DFT results

## trigonal Cd$_6$Se$_5$S (P31m)
r²SCAN+rVV10+SOC results
remark: doubtful: it includes the strain energy of another functional's geometry
ΔH$_{mix}$ relative to CdSe (P63mc) and CdS (P63mc): 1.558 meV atom⁻¹